We ran mBEEF on a neutral vacant nitrogen site in Bi1 In1 N2 Ti4 in P-6m2 (32-atom supercell) and found that its density of states within about 0.4 eV of the Fermi level is 0.680 states/eV per atom.
We ran LAK on antiperovskite La3InN in Pm-3m and found that its density of states within about 0.4 eV of the Fermi level is 0.477 states/eV per atom.